Simulation summary

Al3 In1 P3 Sb1 (Pmm2, No. 25), +3% biaxial strain in the (001) plane by hybrid DFT (HSE06) → longest distance from Sb to its first shell of neighbours 2.629 Å, strain normal to the (001) plane -3.118 %
V5Al (Cmmm) by DFT (r2SCAN) → density of states within about 0.2 eV of the Fermi level 0.891 states/eV per atom, Drude plasma energy (mean over directions) 3.815 eV, resistivity times mean free path, ρλ (mean over directions) 10.37 10⁻¹⁶ Ω m²